Simulation summary

compound; space group; system; method; result
In₅AlP₄As₂; No. 156; +3% equibiaxial strain in (112̄0); PBEsol; "strain-induced change in total energy 17.04 meV per atom; direction-averaged in-plane stress σip (positive for tension) 3.453 GPa"
Ba4TiRu3O12; R-3m; at 5 GPa; r2SCAN; largest local spin magnetic moment μ_spin 1.115 Bohr magnetons